DFT results

DFT-r2SCAN gives FeLu8O32Y7 (No. 8) a crystal density of 7.29 g/cm^3, a ΔE vs. competing phases of 46 meV atom⁻¹ and an energy of cohesion of 6.39 eV per atom. r2SCAN+rVV10 gives As3Ga4Sb (No. 215) a crystal density of 5.42 g/cm^3, a ΔE vs. competing phases of 29 meV atom⁻¹ and an energy of cohesion of 3.37 eV per atom. DFT-r2SCAN gives HfRhGe (P-62m) a crystal density of 12.05 g/cm^3, a ΔE vs. competing phases of 9 meV atom⁻¹, an energy of cohesion of 6.18 eV per atom and a N(E_F) of 0.57 per eV per atom. r2SCAN+rVV10 gives Pb4TeCl6 (Imm2) a crystal density of 6.43 g/cm^3, a ΔE vs. competing phases of 36 meV atom⁻¹ and an energy of cohesion of 3.32 eV per atom. r2SCAN+rVV10 gives Y2Mg3In3 (Pmmm) a crystal density of 5.18 g/cm^3, a ΔE vs. competing phases of 24 meV atom⁻¹, an energy of cohesion of 3.19 eV per atom and a N(E_F) of 0.42 per eV per atom. rev-vdW-DF2 predicts that Ne63Li (Fm-3m) has a crystal density of 1.39 g/cm^3 and a ΔE vs. competing phases of 26 meV atom⁻¹. DFT-r2SCAN gives GeLi2MgTe4 (No. 82) a crystal density of 4.09 g/cm^3, a ΔE vs. competing phases of 8 meV atom⁻¹ and an energy of cohesion of 2.96 eV per atom. DFT-r2SCAN gives AlMgMnS4 (No. 74) a crystal density of 2.91 g/cm^3, a ΔE vs. competing phases of 42 meV atom⁻¹, an energy of cohesion of 4.13 eV per atom and a N(E_F) of 0.22 per eV per atom. r2SCAN+rVV10 predicts that scheelite-type AgO4Tc has a crystal density of 5.69 g/cm^3, a ΔE vs. competing phases of -166 meV atom⁻¹ and an energy of cohesion of 4.78 eV per atom. r2SCAN+rVV10 gives MnGe2Se4 (Cm) a crystal density of 5.45 g/cm^3, a ΔE vs. competing phases of 57 meV atom⁻¹, an energy of cohesion of 3.61 eV per atom and a N(E_F) of 0.28 per eV per atom. Experiment gives Sb2S3 (Pnma) a density of 4.6 g/cm³ (black, 298 K) and a cohesive energy of 3.12 eV per atom (heats of formation). r2SCAN+rVV10 predicts that stibnite Sb2S3 (Pnma) has a crystal density of 4.56 g/cm^3, a ΔE vs. competing phases of -69 meV atom⁻¹ and an energy of cohesion of 3.26 eV per atom. DFT-r2SCAN predicts that Li3TaO4 (P2/c) has a crystal density of 5.92 g/cm^3, a ΔE vs. competing phases of -23 meV atom⁻¹ and an energy of cohesion of 5.71 eV per atom. DFT-r2SCAN predicts that BeMgP4Si2 (No. 82) has a crystal density of 2.36 g/cm^3, a ΔE vs. competing phases of 52 meV atom⁻¹ and an energy of cohesion of 3.99 eV per atom. r2SCAN+rVV10 predicts that Lu3Pd4 (R-3) has a crystal density of 11.87 g/cm^3, a ΔE vs. competing phases of -7 meV atom⁻¹, an energy of cohesion of 5.47 eV per atom and a N(E_F) of 0.36 per eV per atom. DFT-r2SCAN gives Sr15CaNb8O24N8 (Cm) a crystal density of 5.22 g/cm^3, a ΔE vs. competing phases of 8 meV atom⁻¹ and an energy of cohesion of 6.02 eV per atom. DFT-r2SCAN gives RhSn2Y (No. 63) a crystal density of 8.19 g/cm^3, a ΔE vs. competing phases of 5 meV atom⁻¹, an energy of cohesion of 4.79 eV per atom and a N(E_F) of 0.38 per eV per atom. DFT-r2SCAN predicts that Cr2NiSe4 (No. 227) has a crystal density of 5.76 g/cm^3, a ΔE vs. competing phases of 17 meV atom⁻¹, an energy of cohesion of 3.78 eV per atom and a N(E_F) of 0.63 per eV per atom. DFT-r2SCAN gives Ga8PdSc2 (No. 123) a crystal density of 6.66 g/cm^3, a ΔE vs. competing phases of 2 meV atom⁻¹, an energy of cohesion of 3.66 eV per atom and a N(E_F) of 0.31 per eV per atom. DFT-r2SCAN predicts that C16N16OTi32 (No. 160) (NM calculation) has a crystal density of 5.11 g/cm^3, an energy of cohesion of 6.85 eV per atom and a N(E_F) of 0.265 per eV per atom. r2SCAN+rVV10 gives Ac2I2Sn (No. 166) a crystal density of 6.23 g/cm^3, a ΔE vs. competing phases of -17 meV atom⁻¹ and an energy of cohesion of 4.22 eV per atom. r2SCAN+rVV10 gives La4Au2O (Fd-3m) a crystal density of 9.05 g/cm^3, a ΔE vs. competing phases of 37 meV atom⁻¹, an energy of cohesion of 5.28 eV per atom and a N(E_F) of 0.68 per eV per atom. DFT-r2SCAN gives Fe3GaTa2 (No. 194) a crystal density of 12.14 g/cm^3, a ΔE vs. competing phases of -37 meV atom⁻¹, an energy of cohesion of 5.67 eV per atom and a N(E_F) of 0.69 per eV per atom. DFT-r2SCAN predicts that Cu2GeS2Te (No. 9) has a crystal density of 5.18 g/cm^3, a ΔE vs. competing phases of 64 meV atom⁻¹ and an energy of cohesion of 3.57 eV per atom. r2SCAN+rVV10 predicts that Ba2Ga3Ge (No. 25) has a crystal density of 5.53 g/cm^3, a ΔE vs. competing phases of 9 meV atom⁻¹, an energy of cohesion of 3.57 eV per atom and a N(E_F) of 0.45 per eV per atom.